Calculated properties

## Mo(110) (clean surface), C atom (bonded to 2 H, N and C) of intact adsorbed HNEtMe, adsorption density 0.89 nm⁻²
RPBE ΔSCF on r2SCAN+rVV10 geometries results
remark: not checked against measurements
core-level C 1s binding-energy shift (relative to C bonded to 2 H, N and C in gaseous HNEtMe, after adding the adsorbate-free surface's work function): -0.81 eV

## α-cristobalite SiO2(101) slab bearing 4.9 single silanols (≡Si-OH) per square nanometer of surface, band of the symmetric C-H stretch of CH3 bonded to Si (3 modes per cell) at the reacting site before the step O-SiMe3* + MgCp2 → O-Mg(C5H5)* + Si(C5H5)Me3 (earlier: SiMe3(NMe2) binds at O-H and loses NMe2 as HNMe2), 1.6 nm² per periodic cell
rev-vdW-DF2 results
remark: not checked against measurements
infrared intensity per cell for polarization perpendicular to the surface: 2.5 km/mol

## interface-adjacent O vacancy for o-Hf0.5Zr0.5O2(100) on a-SiO2, 0.6 Å from interface 1 on the amorphous SiO2 side
r2SCAN results
remark: one site in one model; shallow levels aren't counted; includes a wider rearrangement of the stack
favoured charge state with the Fermi level at the valence band edge of orthorhombic Hf0.5Zr0.5O2: 2 e
thermodynamically stable charge state at E_F = E_CBM of orthorhombic Hf0.5Zr0.5O2: 0.00 e

## zinc-blende BP (F-43m), Cr on B's site, charge -1, no free-carrier scattering, 1e20 defects/cm³
r2SCAN + T-matrix and Boltzmann transport results
remark: this method missed its lab check on dopants that give free carriers
LTC at 300 K with a 20 nm boundary MFP: 25.6 W/(m·K)
LTC at 300 K with a 100 nm boundary MFP: 54.2 W/(m·K)
LTC at 300 K with a 1000 nm boundary MFP: 93.2 W/(m·K)

## (100)-oriented Si0.5Ge0.5 with a bare surface (tilted dimers, p(2×2) superstructure), surface Ge atom (bonded to 2 Si and Ge, and to F of the adsorbate; 0.5 Å below the adsorbate-free surface's top heavy atom) beside reacted SF6 (split into F3S (on Ge), F (on Ge) and 2 × F (on Si)), adsorption density 0.82 nm⁻²
r2SCAN on r2SCAN+rVV10 geometries results
remark: one random arrangement of the alloy; other products may be lower
Bader atomic charge q(Ge) in the electronic ground state: 0.50 e
final-state Bader charge of Ge, including the core-hole charge: 0.10 e

## quartz-type GeO2, F(O)–Y(Ge), ground-state structure at each charge state q
r2SCAN results
remark: not checked against measurements
minimum principal component of the elastic dipole tensor, charge state -2, Fermi level at the valence band maximum (positive for expansion): 0.9 eV
P_2 (principal elastic dipole components ordered P_1 ≤ P_2 ≤ P_3, positive = expansive), q = -2, E_F = E_VBM: 3.6 eV
largest elastic dipole eigenvalue at charge -2, Fermi energy at the valence-band maximum (positive if the lattice expands): 10.7 eV

## magnesium and niobium co-doped Hf0.5Zr0.5O2, monoclinic P21/c polymorph, 6.25% and 12.5% of cation sites respectively, zero stress, one Hf13Zr13Nb4Mg2O64 special quasirandom structure (SQS)
PBEsol results
remark: not checked against measurements
energy relative to the polar orthorhombic Pca2_1 phase: -68.2 meV per formula unit

## Mo3Al (Pm-3n), Re migration by the vacancy mechanism, on Mo's site, paired with a vacancy of Mo
RPBE on r2SCAN geometries results
remark: the same calculation in r2SCAN missed its lab check; an upper bound
Q at fixed vacancy concentration: 3.14 eV

## amorphous In-Ga-Zn oxide (In:Ga:Zn = 1:4:1), Ga atom (with a share of the trapped electrons; neighbours O at 1.96, 2.04, 2.07 and 2.17 Å; nearest metal Ga at 2.87 Å; 1.81 Å from the defect) at an O vacancy holding one H (charge -1; as H on metal; the missing O was bonded to 1 In and 2 Ga; nearest metals In at 1.8 Å, Ga at 1.8 Å, Ga at 2.4 Å, Ga at 3.2 Å and Ga at 3.3 Å)
r2SCAN ΔSCF results
remark: not checked against measurements; a learned potential made the glass; metals trap two of the electrons, and in HSE06 such forms are almost never as stable as charge +1; without the cell's charged background, about 0.2 eV higher per unit of positive charge
Ga 2p core-level shift (CLS) from the mean Ga binding energy in the pristine film: -0.43 eV

## a C dangling bond (backed by three Si) near the interface of SiO2 on the polar faces of 4H-SiC, 0.8 Å into the 4H-SiC from interface 2, the C face, (000-1), of 4H-SiC against SiO2, total charge 0, reaction: C-H + HCl → C-Cl + H2
HISS results
remark: one path at one site in one model; the products have a lower arrangement; not checked against measurements
E_a,rev: 1.78 eV

## aluminum nitride AlN, Li(Al)–Y(Al), charge -1, spin 1/2, about Cs symmetry, nucleus: Al with 4 N at 1.84 to 1.91 Å, 1.84 Å from the atom with the most spin, mean of 2 alike
r2SCAN on HSE06 geometries results
remark: the isotropic part lacks core polarization
isotropic component of the aluminum-27 hyperfine interaction: -24.5 MHz
b(²⁷Al) = (A_∥ − A_iso)/2: 0.62 MHz

## gallium nitride GaN, Au(Ga), charge state -2, free-carrier scattering neglected, directionally averaged
r2SCAN + T-matrix and Boltzmann transport results
remark: this method missed its lab check on dopants that give free carriers; the defect's scattering is probably a little low
lattice thermal conductivity (LTC) with 1 × 10^17 defects/cm^3 at T = 300 K: 238 W/(m·K)
lattice thermal conductivity at 300 K for a defect concentration of 1 × 10¹⁸ cm⁻³: 223 W/(m·K)
κ_ph (T = 300 K, n_def = 1 × 10¹⁹ cm⁻³): 169 W/(m·K)
lattice thermal conductivity at 300 K for a defect concentration of 1 × 10²⁰ cm⁻³: 70.4 W/(m·K)
lattice part of the thermal conductivity at 300 K with 1 × 10²¹ defects per cm³: 19.7 W/(m·K)

## gaseous C2F, name: fluoroethynyl radical
G0W0@ωB97X-D3(BJ)//ωB97X-D3(BJ) results
remark: not checked against measurements
negative of the energy of occupied level 7 relative to vacuum, counted from the highest, degenerate levels grouped: 19.9 eV
negative of the energy of occupied level 8 relative to vacuum, counted from the highest, degenerate levels grouped: 22.6 eV
negative of the energy of occupied level 9 relative to vacuum, counted from the highest, degenerate levels grouped: 25.1 eV
negative of the energy of occupied level 10 relative to vacuum, counted from the highest, degenerate levels grouped: 25.9 eV

## Ir(111) (clean surface), surface Ir atom (bonded to 9 Ir, and to I of the adsorbate; level with the adsorbate-free surface's top heavy atom; one of 5 alike) beside intact adsorbed TiI4, adsorption density 0.98 nm⁻²
r2SCAN on r2SCAN+rVV10 geometries results
remark: partly dissociated, with a bond stretched by over 18%; at best metastable, as a reacted form is lower
Bader atomic charge q(Ir) in the electronic ground state: -0.06 e
final-state Bader charge of Ir, including the core-hole charge: -0.21 e
spread of the Ir 4f7/2 initial-state shifts across like atoms (highest minus lowest): 0.11 eV

## amorphous In-Zn-O with In:Zn = 2:1, In atom (bonded to 5 O at 2.04 to 2.15 Å), defect-free quenched configuration #8
r2SCAN results
remark: such values missed their lab check, which had only other elements; a learned potential made the glass
indium-115 quadrupolar coupling C_Q: 226 MHz
quadrupolar asymmetry parameter η_Q: 0.45

## aluminum-doped c-ZnS (F-43m) (Al on 6.25% of Zn sites, 1.6×10²¹ Al atoms per cm³), without spin-orbit coupling, periodic arrangement of neutral dopant atoms, undoped bulk r2SCAN cell dimensions
LAK on r2SCAN geometries results
remark: the same calculation in HSE06 missed its lab check; the Fermi level is uncertain; the sampled k-points may miss some valleys
E_F − E_V: 4.295 eV
energy upshift ΔE of the fundamental absorption edge: 1.253 eV

## α-Ga2O3 (R-3c), N(O), orientationally averaged, +5 charge state, N displaced on relaxation into an interstitial–vacancy-like pair, without phonon–carrier scattering
HSE06 (partly with r2SCAN force constants) + T-matrix and Boltzmann transport results
remark: the same calculation in r2SCAN missed its lab check on dopants that give free carriers; the defect's scattering is probably a little low
lattice thermal conductivity (LTC) with 1 × 10^17 defects/cm^3 at T = 300 K: 14.7 W/(m·K)
lattice thermal conductivity at 300 K for a defect concentration of 1 × 10¹⁸ cm⁻³: 14.6 W/(m·K)
κ_ph (T = 300 K, n_def = 1 × 10¹⁹ cm⁻³): 13.6 W/(m·K)
lattice thermal conductivity at 300 K for a defect concentration of 1 × 10²⁰ cm⁻³: 9.45 W/(m·K)
lattice part of the thermal conductivity at 300 K with 1 × 10²¹ defects per cm³: 4.42 W/(m·K)

## tungsten silicide WSi2 (I4/mmm), vanadium substitutional on W
r2SCAN results
net Bader charge of vanadium: 0.84 e
atomic magnetic moment of vanadium: 0 μ_B
trace of the relaxation volume tensor: -2.5 Å3
d_min(V-Si): 2.57 Å
d_min(V-W): 3.22 Å

## c-In2O3, N(O)–Zn(In), charge -1, spin 1/2, on the In site with 6 O at a mean 2.19 Å, about C1 symmetry, nucleus: Zn with 5 O at 2.01 to 2.22 Å, part of the defect, 2.63 Å from the atom with the most spin
HSE06 results
remark: the isotropic part lacks core polarization
⁶⁷Zn Fermi contact parameter a: -12.8 MHz
⁶⁷Zn dipolar hyperfine coupling T (A∥ = a_iso + 2T): 1.82 MHz

## amorphous HfO2 on monolayer WSe2, Hf atom (bonded to 5 O at 2.00 to 2.08 Å and 1 H at 2.20 Å; bonded to the added H; 3.4 Å into the amorphous HfO2 from the interface) at an O vacancy with added H (charge +1; 1.9 Å into the amorphous HfO2 from the interface) in a stack
HSE06 ΔSCF on HSE06+D3(BJ) geometries results
remark: atoms' shifts narrowly missed their lab check; one small model of the interface; the frozen core made Hf's shifts 21% too large in test molecules
core-level shift (CLS) of Hf 4f from its mean binding energy inside the pristine (defect-free) amorphous HfO2: 0.15 eV

## amorphous In-Zn oxide (In:Zn = 1:5), O atom (bonded to 2 In and 2 Zn; 3.32 Å from the defect) at an O vacancy (charge +2; the missing O was bonded to 1 In and 2 Zn; nearest metals In at 2.1 Å, Zn at 2.3 Å, Zn at 2.4 Å, Zn at 3.1 Å and Zn at 3.1 Å)
HSE06 on r2SCAN geometries results
remark: such values missed their lab check; a learned potential made the glass
C_Q (e²qQ/h) of ¹⁷O: -2.33 MHz

## Si, Cl(i), charge 0, spin 1/2, about C2 symmetry, nucleus: Si with 4 Si at 2.35 to 2.36 Å, 3.25 Å from the atom with the most spin, mean of 2 alike
DD-PBE0 on HSE06 geometries results
remark: the cell is far too small for this state; sensitive to the k-mesh
N↑ − N↓ in the atom's Voronoi cell: 0.011 electrons

## (0001) surface of β-Si3N4 covered by 6.0 NH2 and 6.0 NH per nm², reaction N-H* + MnCp2 → N-Mn(C5H5)* + CpH (first ligand exchange), in-plane supercell area 1.50 nm²
r2SCAN+rVV10 results
remark: not checked against measurements
energy of reaction between isolated reactants and isolated products: 0.30 eV
overall reaction energy at the best site found, separated reactants to separated products: -0.24 eV
E_rxn with the gaseous product still adsorbed, relative to the separated reactants: 0.10 eV
desorption energy of the gaseous product: 0.21 eV

## amorphous In-Ga-Zn oxide (In:Ga:Zn = 2:1:3), In atom (with a share of the trapped electrons; neighbours O at 2.07, 2.24, 2.24 and 2.61 Å; nearest metal Zn at 2.80 Å; 2.66 Å from the defect) at interstitial H (charge -1; as a hydroxyl; nearest metals Zn at 2.5 Å, In at 2.7 Å, Zn at 2.7 Å, Zn at 2.8 Å and In at 3.1 Å)
LAK on r2SCAN geometries results
remark: such values missed their lab check, which had only other elements; a learned potential made the glass; metals trap two of the electrons, and in HSE06 such forms are almost never as stable as charge +1; includes a lasting rearrangement of the glass
indium-115 quadrupolar coupling C_Q: -397 MHz
quadrupolar asymmetry parameter η_Q: 0.12